Calculated properties

[r2SCAN meta-GGA] a-InGaZnO4 at a low density of 4.75 g/cm³, 10 O atoms (those within 4 Å of the defect) at interstitial H (charge -1; as H on metal; nearest metals Ga at 1.7 Å, Zn at 1.7 Å, Zn at 3.4 Å, In at 3.6 Å and Zn at 3.6 Å) (remark: not checked against measurements; a learned potential made the glass; usually not the lowest form at this charge; without the cell's charged background, about 0.2 eV higher per unit of positive charge): mean O 1s ΔBE (initial state, same atoms, defective minus defect-free) = -0.35 eV